DFT results

Formula  Space group  System  Theory  Result
sodium lithium beryllium antimonide NaLiBe₂Sb₂  P3̄m1, no. 164  +3.6% uniaxial strain along [11-20]  DFT-PBEsol  a 4.144 Å; unit cell dimension c 7.811 Å; ρ 4.084 g/cc; average distance from each atom to its closest neighbor 2.630 Å; shortest Be–neighbor distance in the first coordination shell 2.479 Å; longest Be bond length in the first coordination shell 2.752 Å
In₂Ga₂PAs₃  P3m1, no. 156  -  rMS-RPBEl  volume per atom 26 Å³/atom
intermetallic Hf₂WPd  P4/mmm, no. 123  +3% uniaxial strain along [110]  DFT-r2SCAN  lowest optical phonon frequency at Γ (imaginary shown as negative) 83.67 cm^-1
IrAsTe  Pmn21  -2% biaxial strain in the (100) plane  DFT-PBEsol  strain energy Es 15.03 meV/atom; mean biaxial stress (tension positive) -6.113 GPa